PBE run on NaCa₂LaTi₄O₁₂ (P4̄2m, No. 111) finished: electron effective mass m* = 0.69 m₀